First-principles data

ordered In<sub>0.5</sub>GaAl<sub>0.5</sub>S<sub>3</sub> (C2/c) was studied in GGA-PBEsol (remark: doubtful), where its direction-averaged hole mass m<sub>h</sub> (harmonic mean) equals 0.443 m₀.
Within r²SCAN, a (110)-oriented surface of CrNi<sub>5</sub> intermetallic (P4/mmm) (d<sub>slab</sub> = 5.2 Å) (remark: doubtful) is found to have a net magnetization of 0.74 μB/atom.
Zr5TaZn4 (P4/mmm) was studied in BEEF-vdW, where its electronic density of states near the Fermi level (within about 0.2 eV) equals 0.732 states/eV per atom.
Within optPBE-vdW, a neutral zinc antisite on the rhodium site in La<sub>2</sub>Rh<sub>3</sub>Zn intermetallic (R-3m) (24 atoms per supercell) is found to have an electronic density of states near the Fermi level (within about 0.4 eV) of 0.502 states/eV per atom.
Within HSE, Cu substituting for Zn (next to 4 Te) in HgZnSeTe (P-4m2) (1 in 8) is found to have a calculated largest gap near E<sub>F</sub> of 0.552 eV and a calculated HOMO-LUMO gap of 0.000 eV.
A (11-20)-oriented surface of indium tin telluride InSn<sub>2</sub>Te<sub>3</sub> (P-3m1) (d<sub>slab</sub> = 6.6 Å) was studied in HSE, where its calculated energy band gap equals 0.00 eV.
CdSbP (C2) was studied in HSE, where its calculated energy band gap equals 0.82 eV.
The (010) surface of V4NiGa (Cmmm) (6.2 Å film) was studied in GGA-PBEsol, where its vacuum work function equals 5.26 eV.